First-principles data

Cu3Ti5 in P4/mmm, Mg replacing Ti (Mg_{Ti}) (site 2 of 3), 1 in 20 / EV93 / density of states within about 0.4 eV of the Fermi level 1.009 states/eV per atom
AlGa2Hf3NiRh2 in Cm / SG4 / density of states within about 0.4 eV of the Fermi level 0.490 states/eV per atom
FeNbTa4 in C2/m / HSE / density of states within about 0.4 eV of the Fermi level 0.756 states/eV per atom / spin polarisation near the Fermi level -12.67 % / largest spin moment on one atom 2.754 μB / energy of mixing from Ta5Fe and Nb5Fe in the C2/m structure -18.99 meV/atom
N7Ti5Zr2 in I4/mmm / GGA-PBEsol / density of states within about 0.4 eV of the Fermi level 0.393 states/eV per atom
Mg2Rh9Zn in P4/mmm / HSE / density of states within about 0.4 eV of the Fermi level 0.664 states/eV per atom
In3MgRh4 in I4/mmm, Tl replacing In (Tl_{In}) (site 1 of 2), 16.7% Tl / r2SCAN+SOC / density of states within about 0.4 eV of the Fermi level 0.250 states/eV per atom
Hf4TaNb3N8 in Pm, neutral Ta-on-Nb antisite (site 3 of 3), 32-atom cell / r²SCAN / density of states within about 0.4 eV of the Fermi level 0.250 states/eV per atom
HfNi6Sb in P4/mmm, neutral Sb vacancy, 32-atom cell / HISS / density of states within about 0.4 eV of the Fermi level 0.304 states/eV per atom
In5Pt in Fmmm / OFR2 / density of states within about 0.4 eV of the Fermi level 0.248 states/eV per atom
Mg3AgCu2 in P4/mmm, neutral Cu vacancy, 24-atom cell / r2SCAN-L / density of states within about 0.4 eV of the Fermi level 0.326 states/eV per atom
Hf3Si2 in P4/mbm / r2SCAN-L / density of states within about 0.4 eV of the Fermi level 0.647 states/eV per atom
Al4Co2Pt in C2/m / TM / density of states within about 0.4 eV of the Fermi level 0.433 states/eV per atom
FeMg2O4 in Fddd / MS1 / density of states within about 0.4 eV of the Fermi level 0.379 states/eV per atom / spin polarisation near the Fermi level 99.99 % / largest spin moment on one atom 3.440 μB
Hf2MoPd in P4/mmm, Pb replacing Mo (Pb_{Mo}), 1 in 8 / r²SCAN / density of states within about 0.4 eV of the Fermi level 0.653 states/eV per atom
Al5Cu in P4/mmm / DFT-LDA / density of states within about 0.4 eV of the Fermi level 0.348 states/eV per atom
BaSi2 in P6/mmm, Au replacing Si (Au_{Si}), 1 in 24 / GGA-PBEsol / density of states within about 0.4 eV of the Fermi level 0.492 states/eV per atom